Within r2SCAN+D3(BJ), the point defect Sn_Sb (site 1 of 5) in Ga4In2PSb5 (space group #156) (substitution level 1/20) (remark: doubtful: the moment doesn't fit the electron count, so bands are partly filled on this k-mesh) is found to have a net magnetic moment of the simulation cell (spin only) of 0.778 μ_B and a max. atomic spin moment ms of 0.098 μ_B.